Computed values

compound; symmetry; theory; remark; formation enthalpy [eV per atom]
GaAl4N2Sb3; I-4m2; LAK; doubtful: it includes the strain energy of another functional's geometry; -0.14
ScPtZn; P-62m; DFT-PBEsol; -; -0.90
BeHg3Te4; P-43m; optB88-vdW; -; -0.12
RuBiSe; P21/c; DFT (LDA); doubtful: it includes the strain energy of another functional's geometry; -0.27
PbCd5Te3S3; P1; DFT (LDA); doubtful: it includes the strain energy of another functional's geometry; -0.45
AuCuSi; F-43m; SCAN+rVV10; -; -0.09
Nb2Pd3; Immm; MACE-MPA-0 (machine-learned potential); -; -0.36
ScAgCuAl; F-43m; hybrid DFT (HSE06); -; -0.37
YRhAl5; P4/mmm; DFT (r2SCAN); -; -0.67
Ca4GeSe5; I4; hybrid DFT (HSE06); -; -1.78
Sc4SbGaN2; P-6m2; DFT-PBEsol; -; -1.36
LaSn2Ge2; P-3m1; DFT-PBEsol; -; -0.34
MnNiPdS6; P312; SCAN+rVV10; not the ground state; -0.51
HfSc3Ta4Ga4; I4mm; optB88-vdW; doubtful: it includes the strain energy of another functional's geometry; -0.35
Ba2AuCu; Amm2; hybrid DFT (HSE06); doubtful: it includes the strain energy of another functional's geometry; -0.36
ZrClBr2; Ama2; rVV10; -; -1.76
MgPtCuGa; F-43m; hybrid DFT (HSE06); -; -0.59
In5GaAs2Sb4; Cm; hybrid DFT (HSE06); -; -0.26
YAsS2; Cm; PET-MAD-S 1.6+D3(BJ) (machine-learned potential); -; -1.54
CaLaIrZn; Amm2; DFT-PBEsol; -; -0.44
RbLi2ScAs2; P-3m1; hybrid DFT (HSE06); -; -0.95
ordered Mg0.5Cd0.5Se; R3m; PET-OMat-S (machine-learned potential); -; -0.94
NiIr2; P-3m1; PET-OMat-S (machine-learned potential); -; 0.02
NbPdAl; I4mm; hybrid DFT (HSE06); doubtful: it includes the strain energy of another functional's geometry; -0.70
ZrNiAl; P63/mmc; hybrid DFT (HSE06); doubtful: it includes the strain energy of another functional's geometry; -0.60
Ni2CuAl3; P-3m1; SCAN; doubtful: it includes the strain energy of another functional's geometry; -0.65
MgHgS2; P3m1; LDA+SOC; -; -0.89
Sc3CoPd2; P4/mmm; hybrid DFT (HSE06); -; -0.90
Ta3Mo3Al2C4; P-3m1; hybrid DFT (HSE06); -; -0.37
Ag3O; P-31m; DFT-PBEsol; -; -0.05
Pt5AlSi; P4/mmm; hybrid DFT (HSE06); -; -0.87
In5GaN6; P31m; DFT (LDA); doubtful: it includes the strain energy of another functional's geometry; -0.29